[RPBE-D3//r2SCAN+rVV10] TaCl5/fluorinated m-HfO2(-111) (18.3 F nm⁻²), molecularly adsorbed at 0.76 per nm² (remark: not checked against measurements; partly dissociated, with a bond stretched by over 18%; the surface is metastable, as it has a lower form; a bond of the surface opens): binding energy to the surface (negative if bound) = -1.05 eV
[RPA@PBEsol//r2SCAN+rVV10] HCl adsorbed on α-cristobalite SiO2(101) with 4.9 Cl per nm², molecularly adsorbed at 0.61 per nm² (remark: not checked against measurements): binding energy to the surface (negative if bound) = -0.10 eV
[r2SCAN+rVV10] HCl adsorbed on Si(111), with one Cl on each top Si atom, coverage 0.87 per nm², intact (remark: not checked against measurements): binding energy to the surface (negative if bound) = -0.15 eV
[r2SCAN+rVV10//rev-vdW-DF2] Ru(EtCp)(dmpd) adsorbed on Ru(0001), dmpd: 2,4-dimethylpentadienyl (remark: the same calculation in rev-vdW-DF2 missed its lab check; an adsorbed state has a lower form, perhaps behind a barrier): ΔE_ads (negative for stable adsorption) = -1.93 eV, energy of formation from Ru(s), CH4(g) and H2(g) = 13.86 eV
[HSE06-D3//r2SCAN+rVV10] atomic N adsorbed on Ge(100)-(2×1), with one H on each dimer atom, adsorbate surface density 0.78 × 10¹⁸ m⁻² (remark: not checked against measurements; at best metastable, as a reacted form is lower in r2SCAN+rVV10; a bond of the surface opens): binding energy to the surface (negative if bound) = -3.17 eV, adsorption energy relative to ½ N2 = 1.73 eV
[rev-vdW-DF2] AlH3(N(CH3)3) on Ir(111) (remark: this method missed its lab check): ΔE_ads (negative for stable adsorption) = -4.49 eV, formation energy relative to Al(s), CH4(g), NH3(g) and H2(g) = -1.89 eV
[r2SCAN+rVV10] SiMe2Cl2 adsorbed on hydroxylated α-Al2O3(0001), with 15.3 bridging OH per nm², molecularly adsorbed at 0.73 per nm² (remark: not checked against measurements): binding energy to the surface (negative if bound) = -0.54 eV
[rev-vdW-DF2] C2H2 on Mo(111) (remark: this method missed its lab check): ΔE_ads (negative for stable adsorption) = -3.49 eV, formation energy referenced to gas-phase CH4 and H2 = 1.02 eV